Simulation summary

- amorphous Si3N4 with 4.3 NH2 and 4.3 NH per nm², reaction [CHO2]* + Ru(EtCp)2 → EtCp* + [CHO2]Ru(EtCp) (Ru(EtCp)2 = bis(ethylcyclopentadienyl)ruthenium) at a full inhibitor layer of HCOOH (bound by HCOOH + NH2* → CHO2* + NH3; 4.3 per nm²), 1.16 nm² cell: r²SCAN+rVV10 (remark: not checked against measurements; its edge-sharing tetrahedra may be unusually reactive; one patch of a glass that a learned potential made; the slab has a lower form) reaction energy with the products still adsorbed, referenced to the separated reactants 2.13 eV, reaction energy including product desorption, relative to the separated reactants 3.20 eV
- Ir_Ti in a-Ti35Al15N50, site-averaged: PBEsol on r²SCAN geometries (remark: not checked against measurements; a learned potential made the glass; some hops don't start from their lowest state; some hops differ from the host atom's; sites were chosen for an easy hop of the host's atom) E_bind to an adjacent Ti vacancy (> 0 for attraction) -0.13 eV, Q − Q_self for the vacancy hop, with Ti as the self-diffusing atom (barrier difference less binding) -0.02 eV
- gas-phase ion-pair formation e⁻ + Ru(cod)(CO) → Ru(cod)⁻ + CO⁺ + e⁻, cod: 1,5-cyclooctadiene: B2GP-PLYP-D3(BJ)//ωB97X-D3(BJ) (remark: not checked against measurements) thermodynamic threshold energy at 0 K 15.84 eV
- baddeleyite-type HfO2, lanthanum on the hafnium site, defects of charge -1, no scattering by free electrons or holes, mean over crystal directions: r²SCAN + T-matrix and Boltzmann transport (remark: this method missed its lab check on dopants that give free carriers; the defect's scattering is probably a little low; the host's anharmonic force constants fit less well than usual) lattice contribution to the thermal conductivity at 300 K with 1 × 10¹⁷ defects per cm³ 13.0 W/m·K, lattice thermal conductivity (LTC) with 1 × 10^18 defects/cm^3 at T = 300 K 13.0 W/m·K, κph (T = 300 K, n_def = 1 × 10¹⁹ cm⁻³) 12.7 W/m·K, lattice contribution to the thermal conductivity at 300 K with 1 × 10²⁰ defects per cm³ 10.9 W/m·K, 300 K lattice thermal conductivity at a defect density of 1E21 cm-3 5.98 W/m·K
- Ni(CH2CHCH2)Cp adsorbed on Ni/Si-terminated NiSi(111) precovered with 13.0 Si per nm², A = 1.16 nm²: optB88-vdW//rev-vdW-DF2 (remark: the same calculation in rev-vdW-DF2 missed its lab check on clean surfaces) formation energy (against Ni(CH2CHCH2)Cp(g)) -0.77 eV
- Si32P4O74 supercell representing PSG with Si/P = 8, one CH4 molecule, bottleneck geometry for a single cell: centre to nearest atom of the empty glass 2.12 Å, ring composition 9 Si, 1 P and 10 O, shortest guest–glass separation H···O 2.07 Å: r²SCAN+rVV10 (remark: not checked against measurements; the glass is a bond-switching model) ETS − E_gas for permeation (TS: highest point of the easiest path through the glass, gas: free-gas reference state) 1.27 eV, diffusion energy barrier ΔE_diff (top of the easiest pathway through the glass, with the lowest-energy site as zero) 1.64 eV, zero-point vibrational energy correction to the permeation barrier height 0.14 eV
- the reaction SiH2N(CH3)2* → SiHN(CH3)2* + H* on Si-terminated IrSi(011) (axes b < a < c): harmonic transition-state theory on r²SCAN+rVV10//rev-vdW-DF2 (remark: the same calculation in rev-vdW-DF2 missed its lab check on barriers) decadic logarithm of the forward rate coefficient in s⁻¹ at 200 °C 7.2, decadic logarithm of the forward rate coefficient in s⁻¹ at 300 °C 8.2, decadic logarithm of the forward rate coefficient in s⁻¹ at 400 °C 8.9, log10 kb (s⁻¹ per site, unit coverages) at 300 °C 5.5
- 4H-SiC, chlorine on the carbon site paired with vanadium on the silicon site, 4H polytype, charge -1, Cs symmetry, atom: the defect's Cl, with 3 Si and 1 V as neighbours: r2SCAN largest wavenumber from the one-atom partial Hessian (rest of the lattice frozen) 309 cm^-1, Einstein wavenumber along the intermediate principal axis (all other atoms fixed) 300 cm^-1, single-atom vibrational frequency in the softest direction with all other atoms frozen 253 cm^-1
- Pca2_1 Hf0.5Zr0.5O2 (011) slab in vacuum (8 cation layers), 1 O removed per 37 Å² on each side and 2 F added for each one removed, polar axis along [001], Hf and Zr on alternating planes, faces identified by the as-cut polarization: r²SCAN+rVV10 (remark: not checked against measurements; the film left that phase as it relaxed, and what it became depends on the search) slab excess energy over the bulk crystal and isolated HF and H2O at 0 K, divided by the combined area of both faces 0.687 J/m2, relative energy ΔE with the bulk m-phase (P21/c) and isolated HF and H2O at 0 K as reference states 239.6 meV per cation, electron potential energy in vacuum outside the positive polar surface minus that outside the negative one -0.05 eV
- Ru(0001)-p(2×2)-O (θ = 1/4, hcp sites), O atom (bonded to H and C; donating an H bond to O) of intact adsorbed acetic acid, at a coverage of 0.99/nm²: RPBE ΔSCF on r²SCAN+rVV10 geometries (remark: not checked against measurements) oxygen 1s binding energy plus the work function of the adsorbate-free surface, relative to the 1s binding energy of oxygen bonded to hydrogen and carbon in AcOH vapor -1.78 eV
- Cu (Fm-3m), Ru solute atom at the (111) surface, unreconstructed (557) slab with close-packed, square-faceted steps and 12.4 Å terraces, Ru embedded in the outermost layer on central terrace Cu sites at 7.6 Å intervals parallel to the step: PBEsol atomic magnetic moment of ruthenium 0.0 μ_B
- O vacancy near the interface in HfO2/SiO2/Si(001), 0.1 Å into the amorphous SiO2 from interface 2, the first interface of SiO2 with HfO2, at a site bonded to 2 Hf + 1 Si: HSE06 (remark: one site in one model; shallow levels aren't counted) stable charge state at the Si VBM 2 e, thermodynamically stable charge state for EF at the Si CBM 0.00 e
- In(NMe2)3 adsorbed on hydroxylated β-Ga2O3(010), with 5.8 terminal OH and 5.8 bridging OH per nm², coverage 0.73 per nm², reacted: InC6H20N3 (with H2 from the surface, on O): r²SCAN+rVV10 (remark: not checked against measurements; counts from the monomer, though the vapour can be largely dimers; other products may be lower) energy change on reactive adsorption of the gas-phase molecule (negative if exothermic) -3.71 eV
- alpha-quartz SiO2, germanium on the silicon site, charge -1, spin 1/2, about C1 symmetry, nucleus: Si with 4 O at 1.58 to 1.63 Å, 3.22 Å from the atom with the most spin: r²SCAN on HSE06 geometries (remark: a lower, rearranged state exists) N↑ − N↓ in the atom's Voronoi cell 0.005 electrons
- anosovite-type Ta3N5, iron on the tantalum site, 4c Wyckoff site, 6 N neighbors, mean distance 2.08 Å: r²SCAN with HSE06 band edges (remark: less sure for a partly filled d or f shell; this method missed its lab check) trap level Et − Ev (+4/-2) 1.03 eV, trap depth Ec − Et (+4/-2) 1.24 eV
- Rh(001)/P4mm-KNbO3(001)/Rh(001) junction in short circuit, 17 cation planes thick, ending in NbO2, fcc Rh strained to fit the film, abrupt single-domain model: RPBE on r²SCAN+rVV10 geometries (remark: the same calculation in HSE06 missed its lab check; sensitive to the k-mesh; carriers spilled into the film in r2SCAN+rVV10, so barriers and fields reflect a pinned band edge, not the interface) electron SBH at the interface on the tail side of the polarization vector 0.08 eV, n-type Schottky barrier with polarisation pointing towards the interface -0.50 eV, hole barrier height for polarization directed away from the interface 1.56 eV, Schottky barrier for holes ΦBp (P toward the contact) 2.14 eV
- an intermediate of the gas-phase ligand exchange WO2Cl2 + AlI3 → WO2ClI + AlClI2, singlet, with both the old and the new bonds: ωB97X-D3(BJ) length of the W–Cl bond that is cleaved in the reaction 2.62 Å, W–Cl Mayer BO (bond cleaved in the reaction) 0.42, length of the Al–I bond that is cleaved in the reaction 2.61 Å, Al–I Mayer BO (bond cleaved in the reaction) 0.67, W-I bond distance (bond that forms during the reaction) 2.73 Å, Mayer bond order of the W–I bond formed in the reaction 0.71
- low-density amorphous structure of InGaZnO4 at 4.75 grams per cubic centimetre, O atom (neighbours Zn at 1.87 Å (which has 4 O), In at 2.03 Å (4 O), In at 2.05 Å (5 O); 2.51 Å from the defect) at an O vacancy holding one H (charge +1; as H on metal; the missing O was bonded to 3 In; nearest metals In at 2.2 Å, In at 2.2 Å, In at 3.0 Å, Zn at 3.2 Å and In at 3.7 Å): r2SCAN (remark: not checked against measurements; a learned potential made the glass; without the cell's charged background, about 0.2 eV higher per unit of positive charge; with the core hole its sign may differ) initial-state O 1s core-level shift (CLS) from the mean O binding energy in the defect-free film -0.03 eV, initial-state O 1s core-level binding energy shift relative to the same atom in the defect-free structure 0.48 eV
- the gas-phase reaction PhEt → cyclo[C(CHCH3)CHCHCHCHCH] + H, PhEt: ethylbenzene: RPBE//PBE0-D3(BJ) (remark: not checked against measurements) ΔHr(T = 298 K) 333.2 kJ mol⁻¹
- gaseous ZrCpBr3⁻, doublet, anion of: tribromo(cyclopentadienyl)zirconium: ωB97X-D3(BJ) lowest Hirshfeld spin population among the bromine atoms 0.03, highest Hirshfeld-partitioned spin population at a single Br center 0.06
- Ag_6 cluster on the clean TiN(100) surface, without surface reaction: PBEsol (remark: the same calculation in r2SCAN+rVV10 missed its lab check; a larger cell may hold a lower, longer shape) energy of the heaped or upright form less the flat-lying form 0.11 eV
- otherwise uncovered (10-10) surface of GaN, reaction H2(g) + CH3* → H* + CH4(g) (exchange with a surface group; the molecule's H atom bonds to the surface group's C atom, and the rest of the molecule stays on the surface) at a surface Ga atom, neighbouring N site occupied by H, cell area 1.32 nm²: transition-state theory on ωB97M-V//r²SCAN+rVV10 (remark: not checked against measurements) log10 of the gas-surface reaction rate in s⁻¹ per free site at a reactant gas pressure of 1 Torr and 700 °C -3.2, log10 of the gas-surface reaction rate in s⁻¹ per free site at a reactant gas pressure of 1 Torr and 900 °C -2.1, log10 of the gas-surface reaction rate in s⁻¹ per free site at a reactant gas pressure of 1 Torr and 1100 °C -1.3
- W (Im-3m), step running along the [1-10] direction on the (110) facet, vicinal (3 3 -2), 4.7 Å terraces, step height 1 ML, no reconstruction, W site with CN = 7 for r_cut = 3.28 Å: PBEsol outward displacement from the bulk position normal to the vicinal surface -0.25 Å, mean bond strain with respect to the bulk crystal -4.4 %, centroid of the occupied d-projected DOS with respect to EF -2.18 eV
- bare Mo(110), reaction MoCl5 → MoCl4* + Cl* at a full inhibitor layer of pyridine (bound by pyridine → C5H4N* + ½ H2; 4.6 per nm²), 1.54 nm² cell, gas at 10 Pa: transition-state theory on optB88-vdW//r²SCAN+rVV10 (remark: not checked against measurements; each molecule is taken to wait as the bound ion; the adsorbed precursor is ionized, so this holds only at about one per cell; with estimated vibrations) lg(rf / s⁻¹) per site, reverse reaction excluded, T = 400 °C 4.1